zinc-blende GaAs, missing gallium atom next to a tellurium atom occupying an arsenic lattice site (v_Ga–Te_As), charge -1, spin 1/2, about Cs symmetry, nucleus: As with 3 Ga at 2.42 to 2.45 Å, 3.68 Å from the atom with the most spin, mean of 2 alike; DD-PBE0 on HSE06 geometries (remark: sensitive to the k-mesh; the isotropic part lacks core polarization); isotropic ⁷⁵As hyperfine coupling a: 86.8 MHz; axial ⁷⁵As hyperfine coupling b (A∥ = a + 2b): 16.8 MHz